Computed values

[r2SCAN] wurtzite GaN (P6_3mc, No. 186), complex formed by a lithium substitutional on gallium and a scandium substitutional on gallium, charge -2, Cs symmetry, atom: the defect's Li, with 4 N as neighbours: single-atom spring constant k_max along the stiffest direction with all other atoms clamped = 6.17 eV/Å², on-site force constant along the intermediate principal axis (all other atoms fixed) = 6.06 eV/Å², on-site IFC (softest axis, other atoms fixed) = 5.27 eV/Å²
[r2SCAN] diamond-cubic Ge (Fd-3m, No. 227), complex formed by a substitutional carbon dopant and a substitutional tin dopant, at the measured lattice, charge 0, C3v symmetry, atom: the defect's C, with 3 Ge and 1 Sn as neighbours: single-atom spring constant k_max along the stiffest direction with all other atoms clamped = 11.5 eV/Å², on-site force constant along the intermediate principal axis (all other atoms fixed) = 11.5 eV/Å², on-site IFC (softest axis, other atoms fixed) = 11.3 eV/Å²
[r2SCAN] 4H-SiC, complex formed by a boron substitutional on carbon and a chlorine substitutional on carbon, 4H polytype, charge -2, C1 symmetry, atom: the defect's B, with 4 Si as neighbours: single-atom spring constant k_max along the stiffest direction with all other atoms clamped = 31.1 eV/Å², on-site force constant along the intermediate principal axis (all other atoms fixed) = 27.0 eV/Å², on-site IFC (softest axis, other atoms fixed) = 23.9 eV/Å²
[r2SCAN] zinc-blende InP, oxygen substitutional on phosphorus, charge 0, Td symmetry, atom: the defect's O, with 4 In as neighbours (remark: may depend on the cell's size and k-points): single-atom spring constant k_max along the stiffest direction with all other atoms clamped = 3.45 eV/Å², on-site force constant along the intermediate principal axis (all other atoms fixed) = 3.42 eV/Å², on-site IFC (softest axis, other atoms fixed) = 3.39 eV/Å²
[r2SCAN] 2H-AlN, complex formed by a boron substitutional on aluminum and a calcium substitutional on aluminum, charge -1, Cs symmetry, atom: the defect's B, with 3 N as neighbours: single-atom spring constant k_max along the stiffest direction with all other atoms clamped = 34.8 eV/Å², on-site force constant along the intermediate principal axis (all other atoms fixed) = 22.8 eV/Å², on-site IFC (softest axis, other atoms fixed) = 12.6 eV/Å²